formula, symmetry, case, functional, result
orthorhombic antimony sulfobromide (SbSBr), Pnma, "Br-site Te, 1/8 substitution", PBE+D3(BJ), length of lattice vector a 8.213 Å; lattice constant b 3.943 Å; cell length c 9.674 Å; average nearest-neighbor distance at the 2-coordinate dopant site 3.001 Å; relative change in mean atomic volume 0.174 %
rhombohedral nickel gallate (NiGa2O4), R3m, "Ni-site Li (4-fold site), 1/4 substitution", GGA-PBE, length of lattice vector a 5.942 Å; cell length c 14.38 Å; average nearest-neighbor distance at the 4-coordinate dopant site 1.977 Å; relative change in mean atomic volume -1.278 %
trigonal ordered W0.5Mo0.5Se0.5Te1.5, P3m1, -, rev-vdW-DF2, length of lattice vector a 3.477 Å; cell length c 13.81 Å
orthorhombic ordered Ta0.5Nb0.5N, Imm2, "Ta-site Zr, 1/9 substitution", GGA-PBE, length of lattice vector a 2.916 Å; lattice constant b 2.918 Å; cell length c 10.35 Å; average nearest-neighbor distance at the 6-coordinate dopant site 2.280 Å; relative change in mean atomic volume 0.631 %